Calculated properties

According to a mean-field microkinetic model on optB88-vdW//rev-vdW-DF2 (worse than guessing on published processes), thermal atomic layer deposition of Co on Co(0001) using Co(tmeda)Cl2 followed by CH3OH (doses: 10 Pa for 2 s then 100 Pa for 10 s, with 5 s purges, tmeda: tetramethylethylenediamine) (remark: this model missed its lab check; the model has no sink for the precursor's carbon, so any that stays limits growth; no growth of Co; that may be false, as this functional puts deposition too far uphill) has a net Co growth per cycle at 300 °C of 0.00 atoms/nm² and a net Co growth per cycle at 400 °C of 0.00 atoms/nm².